According to transition-state theory on optB88-vdW//r2SCAN+rVV10 (no better than guessing on published processes), the initial uptake of (1-ethyl-1,4-cyclohexadiene)(ethylbenzene)ruthenium with no inhibitor on bare C54-TiSi2(001) versus amorphous SiO2 with 4.1 OH per nm² (precursor at 10 Pa) (remark: r2SCAN+rVV10 missed its lab check on sticking probabilities; first steps on ideal surfaces, not a film's selectivity; one patch of a glass that a learned potential made; the reference surface relaxed to a lower form; the slab has a lower form; this approach missed its lab check on selectivity; uptake on SiO2 is rough; uptake on TiSi2(001) may be too high) has a log10 of the uptake rate on TiSi2(001) over that on SiO2 (150 °C) of 0.9.